First-principles data

1. gas-phase protolysis Mo((CH3)3CN)2Cl2 + HCOOH → Mo((CH3)3CN)2(HCOO)Cl + HCl: transition-state theory with Eckart tunneling on PW6B95-D3(BJ)//ωB97X-D3(BJ) (remark: the same calculation in ωB97M-V missed its lab check on rates; a lower saddle may exist) log₁₀ of the rate coefficient in cm³ molecule⁻¹ s⁻¹ at 100 °C in the high-pressure limit -19.1, log₁₀ of the rate coefficient in cm³ molecule⁻¹ s⁻¹ at 200 °C in the high-pressure limit -18.2, log₁₀ of the rate coefficient in cm³ molecule⁻¹ s⁻¹ at 300 °C in the high-pressure limit -17.7, log₁₀ of the rate coefficient in cm³ molecule⁻¹ s⁻¹ at 400 °C in the high-pressure limit -17.2
2. Si–O cleavage by H3PO4 at Si(OH)2-O in the Si(OH)2O(SiH2O) ring (strained-SiO2 cluster model, aqueous), explicit solvation by 3 further H2O, 1 mol dm⁻³ etchant, by an associative mechanism: LC-ωPBE-D3(BJ)/SMD//B3LYP-D4 (remark: this method missed its lab check) ΔG(separated reactants → intermediate adduct) at 25 °C -6.6 kJ/mol
3. monoclinic HfO2, F interstitial defect, q = -1, w/o free-carrier scattering, directional avg.: HSE06 (partly with r²SCAN force constants) + T-matrix and Boltzmann transport (remark: the same calculation in r2SCAN missed its lab check on dopants that give free carriers; the defect's scattering is probably a little low; the host's anharmonic force constants fit less well than usual) lattice thermal conductivity at 300 K for a defect concentration of 1 × 10¹⁷ cm⁻³ 13.1 W/m·K, lattice thermal conductivity (LTC) with 1 × 10^18 defects/cm^3 at T = 300 K 13.0 W/m·K, κL at 300 K with 1 × 10¹⁹ defects/cm³ 12.7 W/m·K, phonon thermal conductivity at 300 K and a defect density of 1 × 10²⁰ cm⁻³ 10.6 W/m·K, lattice thermal conductivity at 300 K for a defect concentration of 1 × 10²¹ cm⁻³ 5.77 W/m·K
4. α-cristobalite SiO2(101) slab bearing 4.9 single silanols (≡Si-OH) per square nanometer of surface, band of the torsion of OH bonded to Si (one mode per cell) at the reacting site after the step O-SiMe3* + HfCl4 → O-HfCl3* + SiMe3Cl (earlier: SiMe3(NMe2) binds at O-H and loses NMe2 as HNMe2), cell area 1.6 nm²: r²SCAN+rVV10 (remark: such values missed their lab check in r2SCAN+rVV10; the product may have lower forms) ν̃_harm 503 cm⁻¹, harmonic wavenumber ν̃ of the deuterated analogue (D instead of H) 365 cm⁻¹
5. cubic CaF2, Ca-site Au: G0W0@r²SCAN + r²SCAN relaxation energies (remark: spin-orbit coupling matters here, and is left out; less sure for a partly filled d or f shell; the host's gap may be too narrow; not converged with the cell's size; not checked against measurements) (1+/0) CTL above the VBM 3.62 eV, (0/1−) CTL above the VBM 5.75 eV
6. the reaction cyclo[CCHCH2CHCHCHCHCH]* → cyclo[CCCH2CHCHCHCHCH]* + H* on Rh(100): rev-vdW-DF2 (remark: this method missed its lab check) activation energy (Ea) relative to the adsorbed reactant state 0.46 eV
7. hexagonal MoTe2, Mo-site Sc: r²SCAN+rVV10 with HSE06 band edges (remark: less sure for a partly filled d or f shell; a charge may not be stable; this method missed its lab check) (2−/3−) CTL above the VBM 1.12 eV, (2−/3−) CTL below the CBM 0.07 eV
8. N1 V2 (P-31m), interstitial Ge (Ge_i) diffusion: r2SCAN QTAIM charge of Ge in the ground-state configuration -1.15 e, magnetic moment of Ge in the lowest-energy state 0 μ_B, relaxation volume in the lowest-energy state 18.2 Å^3, shortest Ge-V distance in the lowest-energy state 2.26 Å
9. AlN(10-10) with every surface Al capped by one NH2 and every surface N by one H, reaction N-H* + Ti(OiPr)4 → N-Ti(OiPr)3* + iPrOH (first ligand exchange), 0.93 nm² supercell: r²SCAN+rVV10 (remark: this method missed its lab check on barriers) largest energy rise from any state to any later state along the reaction coordinate, including product desorption 1.13 eV
10. a-InGaZnO (In:Ga:Zn = 3:2:1), In atom (bonded to 6 O; 3.88 Å from the defect) at an O vacancy (charge +2; the missing O was bonded to 1 In and 2 Ga; nearest metals In at 2.3 Å, Ga at 2.3 Å, Ga at 2.4 Å, In at 2.9 Å and In at 3.4 Å): r2SCAN (remark: such values missed their lab check, which had only other elements; a learned potential made the glass; includes a lasting rearrangement of the glass) ¹¹⁵In C_Q 178 MHz, EFG tensor asymmetry 0.58
11. polar orthorhombic (Pca21) ZrO2 with Mg on 6.25% of the cation sites and compensating vacancies on 3.12% of the O sites, biaxially strained (0%) (111) film, single Zr30Mg2O62 SQS, coherent polarization reversal, O-crossing path through Pbcm (cation planes traversed): r2SCAN (remark: the same calculation in r2SCAN+rVV10 missed its lab check; real films switch at far lower fields) intrinsic coercive field from the maximum slope of the switching path, forward 17.8 MV/cm, intrinsic coercive field from the maximum slope of the switching path, backward 15.3 MV/cm
12. gas-phase dissociative ionization e⁻ + Y(NH2)(OiPr)2 → Y(OiPr)2⁺ + NH2 + 2 e⁻: r²SCAN-D4//ωB97X-D3(BJ) (remark: not checked against measurements) 0 K thermochemical limit for the reaction 9.10 eV